Simulation summary

At the r2SCAN+rVV10 level, CdBeSe2 (No. 122) shows an incompressibility of 66 GPa. At the HSE06 level, LuBiO4 (P2/c) shows a calculated E_g^dir of 2.06 eV. At the r2SCAN+rVV10 level, Be7H4Te5 (No. 143) shows an atomic volume of 17.2 Å3/atom. According to r2SCAN+rVV10, LaAl3C3 (No. 194) has a calculated energy band gap of 0.00 eV.